{"formula": "A15 Mo3Ga", "case": "(100) surface plane", "xc": "r2SCAN meta-GGA", "surface formation energy [J m⁻²]": 2.79}
{"formula": "Ti2CO", "sg": "I41/amd, No. 141", "case": "(101) surface plane", "xc": "r2SCAN meta-GGA", "surface formation energy [J m⁻²]": 1.82}
{"formula": "cubic lead hafnate", "case": "(100) surface plane", "xc": "r2SCAN meta-GGA", "surface formation energy [J m⁻²]": 0.81}
{"formula": "KNd(CO3)2", "sg": "Pmn21, No. 31", "case": "(10-1) surface plane", "xc": "r2SCAN meta-GGA", "surface formation energy [J m⁻²]": 0.48}
{"formula": "bismuth tantalate (BiTaO4)", "sg": "Pnna, No. 52", "case": "(001) surface plane", "xc": "r2SCAN meta-GGA", "surface formation energy [J m⁻²]": 0.94}
{"formula": "TiRu6P4", "sg": "P-6m2", "case": "(10-11) surface", "xc": "r2SCAN meta-GGA", "surface formation energy [J m⁻²]": 2.04}
{"formula": "AgSn2Se3", "sg": "Immm, No. 71", "case": "(110) surface plane", "xc": "r2SCAN+rVV10", "surface formation energy [J m⁻²]": 0.47}
{"formula": "Nb8Fe", "sg": "Fmmm, No. 69", "case": "(010) surface plane", "xc": "r2SCAN+rVV10", "surface formation energy [J m⁻²]": 2.75}
{"formula": "Y2TeS", "sg": "R3m", "case": "(01-12) surface", "xc": "r2SCAN+rVV10", "surface formation energy [J m⁻²]": 1.04}
{"formula": "ZnHfN2", "sg": "P3m1", "case": "(11-20) surface", "xc": "r2SCAN meta-GGA", "surface formation energy [J m⁻²]": 1.72}
{"formula": "Bi3VO7", "sg": "P-1, No. 2", "case": "(010) surface plane", "xc": "r2SCAN+rVV10", "remark": "perhaps lowered by a distortion", "surface formation energy [J m⁻²]": 0.53}
{"formula": "LiTaSiO5", "sg": "P21/c, No. 14", "case": "(11-1) surface plane", "xc": "r2SCAN meta-GGA", "surface formation energy [J m⁻²]": 1.12}
{"formula": "ErAgTe2", "sg": "P3m1", "case": "(11-20) surface", "xc": "r2SCAN+rVV10", "surface formation energy [J m⁻²]": 0.57}
{"formula": "NbVGeC", "sg": "P63mc, No. 186", "case": "(20-21) surface plane", "xc": "r2SCAN meta-GGA", "surface formation energy [J m⁻²]": 2.03}
{"formula": "pyrite-type RhSe2", "sg": "Pa-3", "case": "(201) surface", "xc": "r2SCAN meta-GGA", "surface formation energy [J m⁻²]": 0.55}
{"formula": "In4Se", "sg": "I4/m, No. 87", "case": "(110) surface plane", "xc": "r2SCAN+rVV10", "remark": "perhaps lowered by a distortion", "surface formation energy [J m⁻²]": 0.41}
{"formula": "LuRu6P4", "sg": "P-6m2, No. 187", "case": "(21-31) surface plane", "xc": "r2SCAN meta-GGA", "surface formation energy [J m⁻²]": 2.20}
{"formula": "Cd3ZnSe4", "sg": "P-43m", "case": "(110) surface", "xc": "r2SCAN+rVV10", "surface formation energy [J m⁻²]": 0.49}
{"formula": "yttrium hexaboride (YB6)", "sg": "Pm-3m, No. 221", "case": "(100) surface plane", "xc": "r2SCAN meta-GGA", "surface formation energy [J m⁻²]": 2.11}
{"formula": "Na2HfWO6", "sg": "R-3", "case": "(01-12) surface", "xc": "r2SCAN meta-GGA", "remark": "may be polar", "surface formation energy [J m⁻²]": 1.38}
{"formula": "RhPd3Bi8", "sg": "P2/m, No. 10", "case": "(100) surface plane", "xc": "r2SCAN+rVV10", "surface formation energy [J m⁻²]": 0.85}
{"formula": "ZrAgZn", "sg": "P63/mmc, No. 194", "case": "(10-10) surface plane", "xc": "r2SCAN meta-GGA", "surface formation energy [J m⁻²]": 1.79}
{"formula": "InSbTe3", "sg": "R3m, No. 160", "case": "(11-20) surface plane", "xc": "r2SCAN+rVV10", "surface formation energy [J m⁻²]": 0.41}
{"formula": "LiBiF4", "sg": "I41/a, No. 88", "case": "(213) surface plane", "xc": "r2SCAN meta-GGA", "surface formation energy [J m⁻²]": 0.46}